Computed values

Ir2TiGa in Fm-3m, no. 225 by DFT (r2SCAN) -> formation energy -0.8 eV per atom
C14H4S12 in P21, no. 4 by r2SCAN+D4 (remark: doubtful: it includes the strain energy of another functional's geometry) -> formation energy 0.2 eV per atom
Mg2ScPd3 in P4/mmm, no. 123 by PET-OMat-S (machine-learned potential) -> formation energy -0.8 eV per atom
Ti8Ru3Ag in P4/mmm, no. 123 by PET-OMat-S (machine-learned potential) -> formation energy -0.4 eV per atom
Li2MgGeTe4 in I-4 by DFT (r2SCAN) -> formation energy -0.7 eV per atom
Eu2CuAu3Ge4 in C222, no. 21 by BEEF-vdW (remark: doubtful: it includes the strain energy of another functional's geometry) -> formation energy -0.4 eV per atom
Zn2MoO5 in C2 by DFT (r2SCAN) -> formation energy -1.8 eV per atom
ZnGeO3 in R32, no. 155 by SevenNet-l3i5 (machine-learned potential) -> formation energy -1.5 eV per atom
ordered HfSSe0.75Te0.25 in P3m1, no. 156 by r2SCAN+rVV10 (remark: doubtful: it includes the strain energy of another functional's geometry) -> formation energy -1.6 eV per atom
ScTlSe2O8 in P-3m1, no. 164 by DFT (r2SCAN) -> formation energy -1.5 eV per atom
Nb4CrCuB4 in P4/m, no. 83 by DFT (PBEsol) -> formation energy -0.6 eV per atom
MnRu4Sn3 in I4/mmm, no. 139 by hybrid DFT (HSE06) -> formation energy -0.3 eV per atom
MgSnS2 in Pmmm by MACE-MPA-0 (machine-learned potential) -> formation energy -0.9 eV per atom
Zn3SnHg2S6 in P1, no. 1 by DFT (r2SCAN) -> formation energy -0.6 eV per atom
Pb5Bi2OSe in P4/mmm by MACE-MPA-0 (machine-learned potential) -> formation energy -0.3 eV per atom
GaSeF in P63mc by DFT (PBEsol) -> formation energy -1.2 eV per atom
Hf5Cd3 in P4/mmm, no. 123 by PET-OMat-S (machine-learned potential) -> formation energy -0.1 eV per atom
Li5BiO5 in C2/m by DFT (r2SCAN) -> formation energy -1.8 eV per atom
A15 Ti3Sb by DFT (LDA) (remark: doubtful: it includes the strain energy of another functional's geometry) -> formation energy -0.4 eV per atom
U2RhCd8 in P4/mmm, no. 123 by OFR2 (remark: doubtful: it includes the strain energy of another functional's geometry) -> formation energy 0.2 eV per atom
Mn5CoIn6 in Immm, no. 71 by BEEF-vdW (remark: doubtful: it includes the strain energy of another functional's geometry) -> formation energy 0.2 eV per atom
ordered ZrReS0.5Te3.5 in P3m1, no. 156 by rVV10 -> formation energy -0.3 eV per atom
CO2-III in Cmce, no. 64 by r2SCAN+D3(BJ)-ATM -> formation energy -1.4 eV per atom
MnPt6Zn in P4/mmm, no. 123 by SevenNet-0 (machine-learned potential) -> formation energy -0.3 eV per atom
Hf2ZrMoSe8 in C2/m, no. 12 by BEEF-vdW (remark: doubtful: it includes the strain energy of another functional's geometry) -> formation energy -1.0 eV per atom
oxammite (C2H10N2O5) by LAK (remark: doubtful: it includes the strain energy of another functional's geometry) -> formation energy -0.9 eV per atom
In5BAs6 in Pm, no. 6 by DFT (r2SCAN) -> formation energy -0.2 eV per atom
CsTcCl6 in R-3m, no. 166 by DFT (PBEsol) -> formation energy -1.0 eV per atom
BaSr3S4 in P4/mmm by DFT (PBEsol) -> formation energy -2.2 eV per atom
FeCoAl2 in P4/mmm, no. 123 by RPA@PBEsol (remark: doubtful: it includes the strain energy of another functional's geometry) -> formation energy -0.4 eV per atom
TiSn3S2Se4Te2 in P3m1 by HSE06+D3(BJ) (remark: doubtful: it includes the strain energy of another functional's geometry) -> formation energy -0.3 eV per atom
LuFeSi in Pnma, no. 62 by hybrid DFT (HSE06) -> formation energy -0.2 eV per atom